{"compound": "CsGdTe₂", "space_group": "R3̄m, no. 166", "system": "155Gd Mössbauer spectrum", "method": "r2SCAN+rVV10", "Gd isomer shift relative to the SmPd₃ source [mm/s]": 0.54, "signed quadrupole coupling constant (QCC) of Gd [mm/s]": 0.49, "electric field gradient V_zz at Gd [×10²¹ V/m²]": 1.12, "EFG asymmetry parameter η at the Gd site": 0.06}
{"compound": "GdBi₄O₈", "space_group": "Cm, no. 8", "system": "155Gd Mössbauer spectrum", "method": "DFT (r2SCAN)", "Gd isomer shift relative to the SmPd₃ source [mm/s]": 0.51, "signed quadrupole coupling constant (QCC) of Gd [mm/s]": 3.43, "electric field gradient V_zz at Gd [×10²¹ V/m²]": 7.80, "EFG asymmetry parameter η at the Gd site": 0.13}
{"compound": "lithium gadolinium tetraphosphate (LiGdP₄O₁₂)", "space_group": "C2/c, no. 15", "system": "155Gd Mössbauer spectrum", "method": "DFT (r2SCAN)", "Gd isomer shift relative to the SmPd₃ source [mm/s]": 0.61, "signed quadrupole coupling constant (QCC) of Gd [mm/s]": -2.78, "electric field gradient V_zz at Gd [×10²¹ V/m²]": -6.32, "EFG asymmetry parameter η at the Gd site": 0.82}
{"compound": "GdPoAt", "space_group": "Pmmn, no. 59", "system": "155Gd Mössbauer spectrum", "method": "r2SCAN+rVV10", "Gd isomer shift relative to the SmPd₃ source [mm/s]": 0.54, "signed quadrupole coupling constant (QCC) of Gd [mm/s]": 1.80, "electric field gradient V_zz at Gd [×10²¹ V/m²]": 4.08, "EFG asymmetry parameter η at the Gd site": 0.22}
{"compound": "Gd₃FeGaS₇", "space_group": "P6₃, no. 173", "system": "155Gd Mössbauer spectrum", "method": "DFT (r2SCAN)", "Gd isomer shift relative to the SmPd₃ source [mm/s]": 0.58}
{"compound": "Li₃Gd(BO₃)₂", "space_group": "P2₁/c, no. 14", "system": "155Gd Mössbauer spectrum", "method": "DFT (r2SCAN)", "Gd isomer shift relative to the SmPd₃ source [mm/s]": 0.54, "signed quadrupole coupling constant (QCC) of Gd [mm/s]": -5.53, "electric field gradient V_zz at Gd [×10²¹ V/m²]": -12.6, "EFG asymmetry parameter η at the Gd site": 0.65}
{"compound": "Rb₂AgGdCl₆", "space_group": "Fm3̄m, no. 225", "system": "155Gd Mössbauer spectrum", "method": "r2SCAN+rVV10", "Gd isomer shift relative to the SmPd₃ source [mm/s]": 0.50, "signed quadrupole coupling constant (QCC) of Gd [mm/s]": 0.00}
{"compound": "Ba2GdTaO6", "space_group": "C2/m", "system": "155Gd Mössbauer spectrum", "method": "DFT (r2SCAN)", "Gd isomer shift relative to the SmPd₃ source [mm/s]": 0.45, "signed quadrupole coupling constant (QCC) of Gd [mm/s]": -0.83, "electric field gradient V_zz at Gd [×10²¹ V/m²]": -1.89, "EFG asymmetry parameter η at the Gd site": 0.94}
{"compound": "GdIn", "space_group": "P4/mmm, no. 123", "system": "155Gd Mössbauer spectrum", "method": "DFT (r2SCAN)", "Gd isomer shift relative to the SmPd₃ source [mm/s]": 0.39, "signed quadrupole coupling constant (QCC) of Gd [mm/s]": 0.46, "electric field gradient V_zz at Gd [×10²¹ V/m²]": 1.05, "EFG asymmetry parameter η at the Gd site": 0.00}
{"compound": "GdAcV2O8", "space_group": "I-4m2", "system": "155Gd Mössbauer spectrum", "method": "DFT (r2SCAN)", "Gd isomer shift relative to the SmPd₃ source [mm/s]": 0.66, "signed quadrupole coupling constant (QCC) of Gd [mm/s]": -0.81, "electric field gradient V_zz at Gd [×10²¹ V/m²]": -1.84, "EFG asymmetry parameter η at the Gd site": 0.00}
{"compound": "GdSbBr₆", "space_group": "C2, no. 5", "system": "155Gd Mössbauer spectrum", "method": "r2SCAN+rVV10", "Gd isomer shift relative to the SmPd₃ source [mm/s]": 0.52, "signed quadrupole coupling constant (QCC) of Gd [mm/s]": 1.04, "electric field gradient V_zz at Gd [×10²¹ V/m²]": 2.37, "EFG asymmetry parameter η at the Gd site": 0.20}
{"compound": "GdPt₂Sn", "space_group": "P6₃/mmc, no. 194", "system": "155Gd Mössbauer spectrum", "method": "DFT (r2SCAN)", "Gd isomer shift relative to the SmPd₃ source [mm/s]": 0.38, "signed quadrupole coupling constant (QCC) of Gd [mm/s]": -3.41, "electric field gradient V_zz at Gd [×10²¹ V/m²]": -7.76, "EFG asymmetry parameter η at the Gd site": 0.00}
{"compound": "GdOs₂CP", "space_group": "Cmcm, no. 63", "system": "155Gd Mössbauer spectrum", "method": "DFT (r2SCAN)", "Gd isomer shift relative to the SmPd₃ source [mm/s]": 0.63, "signed quadrupole coupling constant (QCC) of Gd [mm/s]": 3.06, "electric field gradient V_zz at Gd [×10²¹ V/m²]": 6.95, "EFG asymmetry parameter η at the Gd site": 0.01}
{"compound": "Gd₃GaN", "space_group": "Pm3̄m, no. 221", "system": "155Gd Mössbauer spectrum", "method": "DFT (r2SCAN)", "Gd isomer shift relative to the SmPd₃ source [mm/s]": 0.37, "signed quadrupole coupling constant (QCC) of Gd [mm/s]": -15.06, "electric field gradient V_zz at Gd [×10²¹ V/m²]": -34.2, "EFG asymmetry parameter η at the Gd site": 0.00}
{"compound": "gadolinium pyrogermanate (Gd₂Ge₂O₇)", "space_group": "Fd3̄m, no. 227", "system": "155Gd Mössbauer spectrum", "method": "DFT (r2SCAN)", "Gd isomer shift relative to the SmPd₃ source [mm/s]": 0.52, "signed quadrupole coupling constant (QCC) of Gd [mm/s]": -11.41, "electric field gradient V_zz at Gd [×10²¹ V/m²]": -25.9, "EFG asymmetry parameter η at the Gd site": 0.00}
{"compound": "GdZnInTe₃", "space_group": "Cmcm, no. 63", "system": "155Gd Mössbauer spectrum", "method": "r2SCAN+rVV10", "Gd isomer shift relative to the SmPd₃ source [mm/s]": 0.54, "signed quadrupole coupling constant (QCC) of Gd [mm/s]": 1.97, "electric field gradient V_zz at Gd [×10²¹ V/m²]": 4.47, "EFG asymmetry parameter η at the Gd site": 0.51}
{"compound": "Gd₂YPt₂CuIn₃", "space_group": "Amm2, no. 38", "system": "155Gd Mössbauer spectrum", "method": "DFT (r2SCAN)", "Gd isomer shift relative to the SmPd₃ source [mm/s]": 0.36, "signed quadrupole coupling constant (QCC) of Gd [mm/s]": 4.46, "electric field gradient V_zz at Gd [×10²¹ V/m²]": 10.1, "EFG asymmetry parameter η at the Gd site": 0.28}
{"compound": "LaGdCu₂O₂Se₂", "space_group": "P4mm, no. 99", "system": "155Gd Mössbauer spectrum", "method": "DFT (r2SCAN)", "Gd isomer shift relative to the SmPd₃ source [mm/s]": 0.55, "signed quadrupole coupling constant (QCC) of Gd [mm/s]": 7.30, "electric field gradient V_zz at Gd [×10²¹ V/m²]": 16.6, "EFG asymmetry parameter η at the Gd site": 0.00}
{"compound": "GdPdSbO₆", "space_group": "P312, no. 149", "system": "155Gd Mössbauer spectrum", "method": "DFT (r2SCAN)", "Gd isomer shift relative to the SmPd₃ source [mm/s]": 0.53, "signed quadrupole coupling constant (QCC) of Gd [mm/s]": -4.24, "electric field gradient V_zz at Gd [×10²¹ V/m²]": -9.63, "EFG asymmetry parameter η at the Gd site": 0.00}
{"compound": "K₃GdGe₃O₈(OH)₂", "space_group": "Pnma, no. 62", "system": "155Gd Mössbauer spectrum", "method": "DFT (r2SCAN)", "Gd isomer shift relative to the SmPd₃ source [mm/s]": 0.51, "signed quadrupole coupling constant (QCC) of Gd [mm/s]": -4.51, "electric field gradient V_zz at Gd [×10²¹ V/m²]": -10.2, "EFG asymmetry parameter η at the Gd site": 0.56}
{"compound": "GdTcSi", "space_group": "P4/nmm", "system": "155Gd Mössbauer spectrum", "method": "DFT (r2SCAN)", "Gd isomer shift relative to the SmPd₃ source [mm/s]": 0.32, "signed quadrupole coupling constant (QCC) of Gd [mm/s]": -3.01, "electric field gradient V_zz at Gd [×10²¹ V/m²]": -6.84, "EFG asymmetry parameter η at the Gd site": 0.00}
{"compound": "GdYCr₂O₈", "space_group": "I4̄m2, no. 119", "system": "155Gd Mössbauer spectrum", "method": "DFT (r2SCAN)", "Gd isomer shift relative to the SmPd₃ source [mm/s]": 0.57, "signed quadrupole coupling constant (QCC) of Gd [mm/s]": 1.44, "electric field gradient V_zz at Gd [×10²¹ V/m²]": 3.27, "EFG asymmetry parameter η at the Gd site": 0.00}
{"compound": "Cs₂Gd₂Bi₂S", "space_group": "I4/mmm, no. 139", "system": "155Gd Mössbauer spectrum", "method": "r2SCAN+rVV10", "Gd isomer shift relative to the SmPd₃ source [mm/s]": 0.50, "signed quadrupole coupling constant (QCC) of Gd [mm/s]": 7.06, "electric field gradient V_zz at Gd [×10²¹ V/m²]": 16.0, "EFG asymmetry parameter η at the Gd site": 0.98}
{"compound": "Gd₂Cu₂Tl", "space_group": "Cmmm, no. 65", "system": "155Gd Mössbauer spectrum", "method": "DFT (r2SCAN)", "Gd isomer shift relative to the SmPd₃ source [mm/s]": 0.30, "signed quadrupole coupling constant (QCC) of Gd [mm/s]": -0.66, "electric field gradient V_zz at Gd [×10²¹ V/m²]": -1.51, "EFG asymmetry parameter η at the Gd site": 0.18}